Calculations on Ba<sub>3</sub>GeO(010) [Pnma] covered by LaMg<sub>3</sub>(100) [Fm-3m] with r2SCAN+rVV10 yield a minimum distance across the interface d<sub>min</sub> of 2.09 angstrom and an interfacial dipole energy of 1.67 eV.
With r2SCAN+rVV10 with HSE06 band edges, we obtain for the CdZnTe<sub>2</sub>(100) [P-4m2] [zincblende (110)]/CuInSe<sub>2</sub>(101) [I-42d] interface a valence band step from CuInSe<sub>2</sub> to CdZnTe<sub>2</sub> of 0.0777 eV and a conduction band step from CuInSe<sub>2</sub> to CdZnTe<sub>2</sub> of 0.865 eV.